According to PBEsol, the (010) surface of BaSbBr in Fdd2, no. 43 (10.2 Å film) has a mean distance to the nearest neighbour of 2.976 Å, a distance between the film's outermost nuclei of 7.370 Å and a shortest distance between two atoms of 2.725 Å.